Computed values

Task: estimate the r2SCAN with HSE06 band edges result for a substitutional Pt impurity at the B site in Al₇BN₈ in #8 (ordered alloy, under the most favorable growth conditions for the defect, Δμ_Pt = -0.25 eV and Δμ_B = -1.72 eV relative to the elemental phases) (remark: the host itself is unstable; the chemical potentials are unsure; not converged with the cell's size; not checked against measurements).
Answer: defect formation energy E^f for a mid-gap Fermi level 2.97 eV

Q: What does rev-vdW-DF2 with HSE06 band edges give for Bi on Ti's site in tetragonal BaTiO3 in P4mm (with the pure elements as reservoirs) (remark: the perfect host is probably unstable at 0 K; not checked against measurements)?
A: The defect formation energy E^f for a mid-gap Fermi level is 7.64 eV and the stable charge state q at midgap E_F is 1 e.

Q: What does HSE06 give for a substitutional Sr impurity at the Ga site in GaP (μ_i = μ_i(pure element) for every species) (remark: not checked against measurements)?
A: The defect formation energy E^f for a mid-gap Fermi level is 1.74 eV, the stable charge state q at midgap E_F is -1 e, the formation energy in the 0 charge state with the Fermi level at the valence band maximum is 2.17 eV and the formation energy in the -1 charge state with the Fermi level at the valence band maximum is 2.87 eV.

Q: What does HSE06 give for a substitutional Y impurity at the Mg site in MgAl₂O₄ spinel in #227 (μ_i = μ_i(pure element) for every species) (remark: a lower state may be missing; a hybrid suits this metal reservoir poorly; not checked against measurements)?
A: The defect formation energy E^f for a mid-gap Fermi level is -0.60 eV, the stable charge state q at midgap E_F is 1 e and the formation energy in the +1 charge state with the Fermi level at the valence band maximum is -4.19 eV.

Task: estimate the HSE06 result for O on S's site in galena (PbS) in Fm-3m (with the pure elements as reservoirs) (remark: not checked against measurements).
Answer: defect formation energy E^f for a mid-gap Fermi level -0.30 eV, stable charge state q at midgap E_F 0.00 e and formation energy in the 0 charge state with the Fermi level at the valence band maximum -0.30 eV

Q: What does rev-vdW-DF2 with HSE06 band edges give for the Mn interstitial in Si₂CN₄ in #41 (μ_i = μ_i(pure element) for every species) (remark: a lower state may be missing; not checked against measurements)?
A: The defect formation energy E^f for a mid-gap Fermi level is 2.21 eV and the stable charge state q at midgap E_F is 0.00 e.

Task: estimate the rev-vdW-DF2 with HSE06 band edges result for a substitutional Ti impurity at the As site in alpha-As₂Te₃ in #12 (4i lattice site bonded to 6 Te, mean bond length 2.87 Å, formation energies referenced to the elements in their standard phases) (remark: not checked against measurements).
Answer: defect formation energy E^f for a mid-gap Fermi level -1.79 eV and stable charge state q at midgap E_F 1 e

Q: What does r2SCAN+rVV10 with HSE06 band edges give for Cl on Se's site in rhombohedral Bi2Se3 in R-3m (on the 6c site with 3 Bi neighbours at a mean 2.85 Å, with the pure elements as reservoirs) (remark: not checked against measurements)?
A: The defect formation energy E^f for a mid-gap Fermi level is -0.99 eV and the stable charge state q at midgap E_F is 1 e.

Task: estimate the rev-vdW-DF2 with HSE06 band edges result for the Si interstitial in Bi₃SbTe₆ in #166 (ordered structure, atoms exchanged with the bulk elements) (remark: a lower state may be missing; not checked against measurements).
Answer: defect formation energy E^f for a mid-gap Fermi level 1.41 eV and stable charge state q at midgap E_F 2 e

Q: What does r2SCAN with HSE06 band edges give for a substitutional vanadium impurity at the Al site in InAl₃P₄ in #215 (ordered structure, atoms exchanged with the bulk elements) (remark: not checked against measurements)?
A: The defect formation energy E^f for a mid-gap Fermi level is 1.11 eV and the stable charge state q at midgap E_F is 0.00 e.

Q: What does rev-vdW-DF2 with HSE06 band edges give for Pt on B's site in cubic BAs in F-43m (with the pure elements as reservoirs) (remark: not checked against measurements)?
A: The defect formation energy E^f for a mid-gap Fermi level is 2.94 eV and the stable charge state q at midgap E_F is 0.00 e.

Task: estimate the HSE06 result for a substitutional Ni impurity at the Sc site in bixbyite Sc₂O₃ (8a site, 6-fold coordinated by O, average neighbour distance 2.12 Å, with elemental reservoirs) (remark: a hybrid suits this metal reservoir poorly; not checked against measurements).
Answer: defect formation energy E^f for a mid-gap Fermi level 6.27 eV, stable charge state q at midgap E_F -1 e, formation energy in the +3 charge state with the Fermi level at the valence band maximum 6.01 eV, formation energy in the +1 charge state with the Fermi level at the valence band maximum 6.39 eV, formation energy in the 0 charge state with the Fermi level at the valence band maximum 7.62 eV and formation energy in the -1 charge state with the Fermi level at the valence band maximum 9.13 eV

Task: estimate the rev-vdW-DF2 with HSE06 band edges result for a substitutional Sb impurity at the Zn site in Zn₄SeS₃ in #215 (ordered structure, atoms exchanged with the bulk elements) (remark: not checked against measurements).
Answer: defect formation energy E^f for a mid-gap Fermi level 2.74 eV and stable charge state q at midgap E_F 1 e

Task: estimate the HSE06 result for Sn on Ga's site in Ga7AlAs8 in F-43m (an ordered alloy, on the 4a site with 4 As neighbours at a mean 2.46 Å, with the pure elements as reservoirs) (remark: not checked against measurements).
Answer: defect formation energy E^f for a mid-gap Fermi level 0.99 eV, stable charge state q at midgap E_F 1 e and formation energy in the +1 charge state with the Fermi level at the valence band maximum 0.25 eV

Q: What does rev-vdW-DF2 with HSE06 band edges give for the Au interstitial in gamma-InSe in #160 (μ_i = μ_i(pure element) for every species) (remark: a lower state may be missing; not checked against measurements)?
A: The defect formation energy E^f for a mid-gap Fermi level is 1.29 eV and the stable charge state q at midgap E_F is 1 e.

Task: estimate the HSE06 result for the Ni interstitial in quartz-type GeO₂ (μ_i = μ_i(pure element) for every species) (remark: a lower state may be missing; a hybrid suits this metal reservoir poorly; not checked against measurements).
Answer: defect formation energy E^f for a mid-gap Fermi level -0.16 eV, stable charge state q at midgap E_F 2 e, formation energy in the +2 charge state with the Fermi level at the valence band maximum -5.74 eV, formation energy in the +1 charge state with the Fermi level at the valence band maximum -2.67 eV and formation energy in the 0 charge state with the Fermi level at the valence band maximum 2.55 eV

Q: What does rev-vdW-DF2 with HSE06 band edges give for a substitutional Na impurity at the Zr site in zircon (ZrSiO₄) (μ_i = μ_i(pure element) for every species) (remark: an unsure finite-size correction; not checked against measurements)?
A: The defect formation energy E^f for a mid-gap Fermi level is 8.03 eV and the stable charge state q at midgap E_F is -3 e.

Q: What does rev-vdW-DF2 with HSE06 band edges give for Ba on Mo's site in 2H-MoTe2 in P63/mmc (with the pure elements as reservoirs) (remark: not converged with the cell's size; not checked against measurements)?
A: The defect formation energy E^f for a mid-gap Fermi level is 1.84 eV and the stable charge state q at midgap E_F is -1 e.

Task: estimate the HSE06 result for the Cl interstitial in rhombohedral perovskite LaAlO₃ (μ_i = μ_i(pure element) for every species) (remark: a lower state may be missing; the guest may have taken a host atom's site; not checked against measurements).
Answer: defect formation energy E^f for a mid-gap Fermi level 6.37 eV, stable charge state q at midgap E_F 1 e, formation energy in the +2 charge state with the Fermi level at the valence band maximum 3.21 eV and formation energy in the +1 charge state with the Fermi level at the valence band maximum 3.63 eV

Task: estimate the rev-vdW-DF2 with HSE06 band edges result for a substitutional Se impurity at the Sb site in Al₄Sb₃As in #215 (ordered structure, atoms exchanged with the bulk elements) (remark: not checked against measurements).
Answer: defect formation energy E^f for a mid-gap Fermi level -0.85 eV and stable charge state q at midgap E_F 1 e

Q: What does r2SCAN with HSE06 band edges give for a substitutional Na impurity at the In site in InAl₃As₄ in #215 (ordered structure, atoms exchanged with the bulk elements) (remark: not checked against measurements)?
A: The defect formation energy E^f for a mid-gap Fermi level is 1.71 eV and the stable charge state q at midgap E_F is -2 e.

Q: What does HSE06 give for P on Al's site in Al2SbAs in P-4m2 (an ordered alloy, with the pure elements as reservoirs) (remark: not checked against measurements)?
A: The defect formation energy E^f for a mid-gap Fermi level is 2.46 eV, the stable charge state q at midgap E_F is 1 e, the formation energy in the +2 charge state with the Fermi level at the valence band maximum is 1.43 eV, the formation energy in the +1 charge state with the Fermi level at the valence band maximum is 1.78 eV and the formation energy in the 0 charge state with the Fermi level at the valence band maximum is 2.49 eV.

Task: estimate the HSE06 result for a substitutional Ni impurity at the Al site in Al₈SbAs₇ in #216 (ordered alloy, 16e Wyckoff site, As3Sb1 coordination, average bond length 2.49 Å, chemical potentials of the pure elements) (remark: a hybrid suits this metal reservoir poorly; not checked against measurements).
Answer: defect formation energy E^f for a mid-gap Fermi level 1.50 eV, stable charge state q at midgap E_F -1 e, formation energy in the 0 charge state with the Fermi level at the valence band maximum 1.85 eV and formation energy in the -1 charge state with the Fermi level at the valence band maximum 2.34 eV

Q: What does r2SCAN+rVV10 with HSE06 band edges give for a substitutional Sc impurity at the Al site in In₃AlAs₄ in #215 (ordered structure, atoms exchanged with the bulk elements) (remark: not checked against measurements)?
A: The defect formation energy E^f for a mid-gap Fermi level is -0.79 eV and the stable charge state q at midgap E_F is 0.00 e.

Task: estimate the HSE06 result for interstitial Pd in MgZn3Se4 in P-43m (an ordered alloy, with the pure elements as reservoirs) (remark: a lower state may be missing; a hybrid suits this metal reservoir poorly; not checked against measurements).
Answer: defect formation energy E^f for a mid-gap Fermi level 0.96 eV, stable charge state q at midgap E_F 0.00 e, formation energy in the +2 charge state with the Fermi level at the valence band maximum 0.11 eV, formation energy in the +1 charge state with the Fermi level at the valence band maximum 0.16 eV and formation energy in the 0 charge state with the Fermi level at the valence band maximum 0.96 eV

Task: estimate the HSE06 result for a substitutional Cd impurity at the Y site in trigonal YOF (μ_i = μ_i(pure element) for every species) (remark: a hybrid suits this metal reservoir poorly; not checked against measurements).
Answer: defect formation energy E^f for a mid-gap Fermi level 7.03 eV, stable charge state q at midgap E_F -1 e, formation energy in the +1 charge state with the Fermi level at the valence band maximum 7.57 eV, formation energy in the -1 charge state with the Fermi level at the valence band maximum 10.35 eV, formation energy in the -3 charge state with the Fermi level at the valence band maximum 22.69 eV and formation energy in the -4 charge state with the Fermi level at the valence band maximum 29.31 eV

Q: What does HSE06 give for interstitial Co in B-Nb2O5 in C2/c (with the pure elements as reservoirs) (remark: a lower state may be missing; a hybrid suits this metal reservoir poorly; not checked against measurements)?
A: The defect formation energy E^f for a mid-gap Fermi level is -2.68 eV, the stable charge state q at midgap E_F is 2 e, the formation energy in the +4 charge state with the Fermi level at the valence band maximum is -9.13 eV, the formation energy in the +3 charge state with the Fermi level at the valence band maximum is -8.45 eV, the formation energy in the +2 charge state with the Fermi level at the valence band maximum is -6.76 eV and the formation energy in the +1 charge state with the Fermi level at the valence band maximum is -3.13 eV.

Task: estimate the rev-vdW-DF2 with HSE06 band edges result for a substitutional Pt impurity at the Ti site in tetragonal PbTiO₃ in #99 (μ_i = μ_i(pure element) for every species) (remark: not checked against measurements).
Answer: defect formation energy E^f for a mid-gap Fermi level 8.83 eV and stable charge state q at midgap E_F 0.00 e

Q: What does rev-vdW-DF2 with HSE06 band edges give for the Pt interstitial in stibnite Sb₂S₃ in #62 (μ_i = μ_i(pure element) for every species) (remark: a lower state may be missing; not checked against measurements)?
A: The defect formation energy E^f for a mid-gap Fermi level is 0.57 eV and the stable charge state q at midgap E_F is 0.00 e.

Task: estimate the rev-vdW-DF2 with HSE06 band edges result for a substitutional Ir impurity at the Ga site in GaSb (μ_i = μ_i(pure element) for every species) (remark: an unsure finite-size correction; not checked against measurements).
Answer: defect formation energy E^f for a mid-gap Fermi level 1.62 eV and stable charge state q at midgap E_F 0.00 e

Task: estimate the r2SCAN+rVV10 with HSE06 band edges result for the Ti interstitial in Mg₃CdTe₄ in #215 (ordered phase of the alloy, optimal growth conditions for incorporation, Ti chemical potential -0.69 eV relative to its elemental reference) (remark: a lower state may be missing; not checked against measurements).
Answer: defect formation energy E^f for a mid-gap Fermi level 1.84 eV

Task: estimate the r2SCAN with HSE06 band edges result for a substitutional Ba impurity at the Zn site in MgZn₇Se₈ in #216 (ordered alloy, 4b site with 4 Se nearest neighbors at an average distance of 2.47 Å, chemical potentials set to those of the pure elements) (remark: not converged with the cell's size; not checked against measurements).
Answer: defect formation energy E^f for a mid-gap Fermi level -0.95 eV and stable charge state q at midgap E_F 0.00 e